Calculated properties

| crystal | symmetry | system | theory | remark | substitution energy [eV] |
|---|---|---|---|---|---|
| Ag2HgGeS3Se | Cm | In substituting for Hg, 1 in 4 | r2SCAN | doubtful | -0.46 |
| Sc₃Cu₃SiGe₂ | P31m | gold at the copper position (Au_Cu), on 1 of 9 sublattice sites | HSE06 | - | -0.22 |
| TiSi₃TaC₅ | P3m1 | boron at the carbon position (B_C) (site 2 of 5), on 1 of 20 sublattice sites | r2SCAN | - | 1.48 |
| Ta₄N₅ | I4/m | selenium at the nitrogen position (Se_N) (5-fold site), on 1 of 20 sublattice sites | LDA | doubtful: it includes the strain energy of another functional's geometry | 5.19 |
| Pb₆Se₅ | C2/m | gallium at the lead position (Ga_Pb) (site 2 of 2), on 1 of 18 sublattice sites | PBEsol | - | 0.40 |
| Cu₂ZnSnS₄ (CZTS) | I4̄ | bismuth at the sulfur position (Bi_S), on 1 of 16 sublattice sites | HSE06 | doubtful: it includes the strain energy of another functional's geometry | 2.63 |
| Au₃NbTe₄ | P4̄3m | bismuth at the tellurium position (Bi_Te), on 1 of 16 sublattice sites | optB86b-vdW | doubtful | 0.99 |
| Co₃Se₄ (tricobalt tetraselenide) | I4₁/amd | phosphorus at the selenium position (P_Se), on 1 of 16 sublattice sites | LDA | doubtful: it includes the strain energy of another functional's geometry | 0.15 |
| δ′-strontium metasilicate | - | hydrogen at the oxygen position (H_O) (site 3 of 6), on 1 of 24 sublattice sites | PBEsol | - | 6.68 |
| In₃P₂O₈ | I4̄3d | silicon at the phosphorus position (Si_P), on 1 of 8 sublattice sites | r2SCAN+D3(BJ)-ATM | doubtful: the cell isn't fully relaxed | 0.53 |
| In₃GaPSb₃ | R3m | selenium at the phosphorus position (Se_P), on 1 of 4 sublattice sites | LDA | doubtful: it includes the strain energy of another functional's geometry | -0.32 |
| VRh3 | Pm-3m | Mo substituting for Rh, 1 in 24 | r2SCAN | - | 0.68 |
| YNi₃Cu₂ | P6/mmm | manganese at the nickel position (Mn_Ni), on 1 of 18 sublattice sites | PET-OMat-S (machine-learned potential) | - | 0.40 |
| In₃Ga₅TeSe₇ | P3m1 | aluminum at the gallium position (Al_Ga) (site 3 of 5), on 1 of 15 sublattice sites | HSE06+D3(BJ) | doubtful: it includes the strain energy of another functional's geometry | -0.28 |
| 1T-platinum diselenide | P3̄m1 | rhodium at the platinum position (Rh_Pt), on 1 of 9 sublattice sites | r2SCAN+D3(BJ) | - | -0.33 |
| PdTe5 | P2/m | Pb substituting for Pd, 1 in 4 | PET-OMat-S (machine-learned potential) | - | 0.84 |
| Na₄HF₃ | Pm3̄m | lithium at the sodium position (Li_Na) (next to 4 F and 2 H), on 1 of 16 sublattice sites | WC | doubtful: it includes the strain energy of another functional's geometry | -0.18 |
| Pt₃SSe₃Te₂ | Cm | antimony at the tellurium position (Sb_Te) (site 2 of 2), on 1 of 12 sublattice sites | SevenNet-0 (machine-learned potential) | doubtful: it includes the strain energy of another functional's geometry | 0.06 |
| MgC₂ (magnesium acetylide) | P4₂/mnm | copper at the magnesium position (Cu_Mg), on 1 of 16 sublattice sites | LDA | doubtful: it includes the strain energy of another functional's geometry | 3.16 |
| W₃MoS₇Te | P3m1 | selenium at the tellurium position (Se_Te), on 1 of 4 sublattice sites | HSE06+D3(BJ) | - | -1.18 |
| Zr₂PtSi₂ | C2/m | titanium at the zirconium position (Ti_Zr), on 1 of 14 sublattice sites | PBEsol | doubtful: it relaxed to a cell whose proportions differ from the given one's by over 8% | 0.70 |
| SrTaNO₂ | I4cm | yttrium at the strontium position (Y_Sr), on 1 of 8 sublattice sites | HSE06 | doubtful: it includes the strain energy of another functional's geometry | 0.22 |
| TiS₂ (titanium disulfide) | I4₁/amd | gallium at the titanium position (Ga_Ti), on 1 of 8 sublattice sites | LAK | doubtful: it includes the strain energy of another functional's geometry | 3.81 |
| Cs₂CaCd₂Te₄ | P1̄ | strontium at the cesium position (Sr_Cs), on 1 of 8 sublattice sites | PBEsol | doubtful | 0.47 |